Simulation summary

hydroxylated monoclinic HfO₂(-111) surface with 2.3 terminal and 2.3 bridging OH groups per nm², MoO2Cl2 adsorbed on a full inhibitor layer of butanethiol (bound by BuSH + OH* → C4H9S* + H2O; 3.8 per nm²), less one molecule per cell,, 10 Pa gas pressure, 1.31 nm² cell / transition-state theory on r2SCAN+rVV10 (remark: not checked against measurements; with estimated vibrations) / log10 of the equilibrium fractional coverage by the intact molecule at 400 °C, ignoring reactions: -0.1
clean W(110), tetrakis(dimethylamido)hafnium adsorbed on a full inhibitor layer of benzoic acid (bound by PhCOOH → C7H5O2* + ½ H2; 2.0 per nm²), less one molecule per cell,, 10 Pa gas pressure, 1.48 nm² cell / transition-state theory on r2SCAN+rVV10 (remark: not checked against measurements; with estimated vibrations) / log10 of the equilibrium fractional coverage by the intact molecule at 250 °C, ignoring reactions: 0.0